DFT results

the reactant complex of the gas-phase protolysis PtCl2(CO)2 + (CH3)3CNH2 → Pt((CH3)3CNH)Cl(CO)2 + HCl, singlet by ωB97X-D3(BJ) → entropy at 298 K and 1 bar relative to the separated reactants -162.4 J/(mol K), total Hirshfeld charge on the first reactant's atoms -0.04 e
intermediate of the gas-phase ligand exchange Pt(MeCp)(CH3)3 + AlH(CH3)2 → PtH(MeCp)(CH3)2 + Al(CH3)3, singlet, with both the old and the new bonds by ωB97X-D3(BJ) → entropy at 298 K and 1 bar relative to the separated reactants -195.4 J/(mol K), Pt-Al distance (additional bond between the two reactants) 2.50 Å, Pt-Al Mayer bond order (additional bond between the two reactants) 0.35, H-Al distance (additional bond between the two reactants) 1.98 Å, H-Al Mayer bond order (additional bond between the two reactants) 0.16, total Hirshfeld charge on the first reactant's atoms 0.10 e
reactant complex of the gas-phase abstraction Ir(MeCp)(chd) + NH2 → Ir(cyclo[CH2CHCHCHCHCH])(MeCp) + NH3, doublet; chd: 1,3-cyclohexadiene by ωB97X-D3(BJ) → entropy at 298 K and 1 bar relative to the separated reactants -140.8 J/(mol K), Ir-N distance (additional bond between the two reactants) 1.94 Å, Ir-N Mayer bond order (additional bond between the two reactants) 1.01, total Hirshfeld charge on the first reactant's atoms 0.12 e, net spin population on the first reactant's atoms 0.70
intermediate local minimum on the potential energy surface for the gas-phase addition RuOF₄ + BH₃ → RuH(BH₂O)F₄, singlet, with both the old and the new bonds by ωB97X-D3(BJ) (remark: spin-contaminated) → entropy at 298 K and 1 bar relative to the separated reactants -138.1 J/(mol K), Ru-B distance (additional bond between the two reactants) 2.49 Å, Ru-B Mayer bond order (additional bond between the two reactants) 0.19, total Hirshfeld charge on the first reactant's atoms -0.13 e, magnitude of the net spin population on the first reactant's atoms 0.01
the product complex of the gas-phase reaction WF6 + Si(OH)(CH3)(OSiH3)2 → W(OSi(CH3)(OSiH3)2)F5 + HF, singlet; second reactant: a molecular model of a silanol beside a methyl; surface modeled: a low-k organosilicate by ωB97X-D3(BJ) → entropy at 298 K and 1 bar relative to the separated reactants -163.2 J/(mol K), total Hirshfeld charge on the first reactant's atoms -0.09 e
the product complex of the gas-phase ligand exchange Pt(CH3)3Cp + AlH3 → PtH(CH3)2Cp + AlH2(CH3), singlet by ωB97X-D3(BJ) → entropy at 298 K and 1 bar relative to the separated reactants -158.9 J/(mol K), Pt-Al distance (additional bond between the two reactants) 2.83 Å, Pt-Al Mayer bond order (additional bond between the two reactants) 0.24, total Hirshfeld charge on the first reactant's atoms 0.13 e
intermediate of the gas-phase ligand exchange TiCpCl3 + AlH3 → TiHCpCl2 + AlH2Cl, singlet, with both the old and the new bonds by ωB97X-D3(BJ) → entropy at 298 K and 1 bar relative to the separated reactants -170.1 J/(mol K), Ti-Al distance (additional bond between the two reactants) 3.00 Å, Ti-Al Mayer bond order (additional bond between the two reactants) 0.25, total Hirshfeld charge on the first reactant's atoms 0.08 e
the reactant complex of the gas-phase oxygen transfer Ru(C6H6) + N2O → RuO(C6H6) + N2, triplet by ωB97X-D3(BJ) (ωB97X-V for some structures) → entropy at 298 K and 1 bar relative to the separated reactants -138.7 J/(mol K)
product complex of the gas-phase protolysis Cu(dmap)2 + HCl → Cu(dmap)Cl + Hdmap, doublet; Hdmap: 1-dimethylamino-2-propanol, dmap: 1-dimethylamino-2-propoxide by ωB97X-D3(BJ) → entropy at 298 K and 1 bar relative to the separated reactants -143.5 J/(mol K), total Hirshfeld charge on the first reactant's atoms 0.28 e, net spin population on the first reactant's atoms 0.94
the product complex of the gas-phase ligand exchange WBr5 + Si2H6 → WHBr4 + SiH3SiH2Br, doublet by ωB97X-D3(BJ) → entropy at 298 K and 1 bar relative to the separated reactants -160.4 J/(mol K), total Hirshfeld charge on the first reactant's atoms -0.08 e, net spin population on the first reactant's atoms 1.01
complex of MoO₂(CH₃)F with Al(CH₃)₂F formed when MoO₂F₂ and Al(CH₃)₃ exchange ligands in the gas phase, singlet by ωB97X-D3(BJ) → entropy at 298 K and 1 bar relative to the separated reactants -172.6 J/(mol K), O-Al distance (additional bond between the two reactants) 1.92 Å, O-Al Mayer bond order (additional bond between the two reactants) 0.54, total Hirshfeld charge on the first reactant's atoms -0.08 e
pre-reactive complex for the protonolysis reaction WCl₅ + CH₃OH → W(CH₃O)Cl₄ + HCl in the gas phase, doublet by ωB97X-D3(BJ) → entropy at 298 K and 1 bar relative to the separated reactants -151.0 J/(mol K), total Hirshfeld charge on the first reactant's atoms -0.25 e, net spin population on the first reactant's atoms 0.98